Computed values

rutile titanium(IV) oxide, Mo on the Ti site, charge 0, spin 1, about C2h symmetry, nucleus: Ti with 6 O at 1.89 to 2.00 Å, 2.97 Å from the atom with the most spin, mean of 2 alike
functional: r2SCAN on HSE06 geometries
remark: hardly checked against measurements for such a metal; in a test radical the isotropic part was over 25% off the all-electron value
A_iso(⁴⁷Ti): -3.32 MHz
A_dip(⁴⁷Ti) (A∥ = A_iso + 2A_dip): 0.08 MHz